Calculations on a surface Co atom (bonded to H and 9 Co; level with the adsorbate-free surface's top heavy atom; one of 2 alike) beside reacted PH3 (split into PH2 (on Co) and H (on Co)) on bare Co(0001) (coverage 1.19 per nm²) with RPBE ΔSCF on r2SCAN+rVV10 geometries (remark: its lab check passed, but had no case like this; its calibration, in a metal, may not carry over; other products may be lower; about the mean of a spin-split line) yield a Co 2p3/2 core-electron binding energy (CEBE) from E$_{F}$ on a scale anchored to one measured line of 778.16 eV.
With RPBE ΔSCF on r2SCAN+rVV10 geometries, we obtain for a surface Co atom (bonded to H and 7 Si; 0.5 Å below the adsorbate-free surface's top heavy atom) beside reacted SiH3(NMe2) (split into C2H8NSi (on Co and Si) and H (on Co and Si)) on clean Si-Co-Si trilayer-terminated CoSi$_{2}$(111) (coverage 0.91 × 10¹⁴ cm⁻²) (remark: its lab check passed, but had no case like this; its calibration, in a metal, may not carry over; other products may be lower) a Co 2p3/2 core-electron binding energy (CEBE) from E$_{F}$ on a scale anchored to one measured line of 778.50 eV.